DFT results

a free-standing (101) film of 6 cation layers cut from tetragonal (P42/nmc) ZrO2, indexed on a 3.6 × 3.6 × 5.2 Å cell, bare, doped with 2 Ga for Zr and 1 O vacancy per 45 Å² cell, dopants in the outermost cation layer
functional: LDA on r²SCAN+rVV10 geometries
remark: not checked against measurements
E_sol(Ga) per Ga, β-Ga2O3 absorbed, monoclinic ZrO2 expelled: 0.437 eV per Ga
vacuum-level offset of the doped film minus that of the undoped film (dopant-side face relative to the opposite face): 0.13 eV

a free-standing (0001) film of 7 cation layers cut from wurtzite (P63mc) ZnO, 2×2 cell, with 2 × (OH⁻ added on the positive face and H⁺ added on the negative face), doped with 1 Ga for Zn and 1 N for O per 36 Å² cell, dopants in the outermost cation layer at the polarization's negative face
functional: LDA on r²SCAN+rVV10 geometries
remark: not checked against measurements
solution energy (taking up β-Ga2O3 and NH3 and giving off wurtzite ZnO and H2O): 0.166 eV per Ga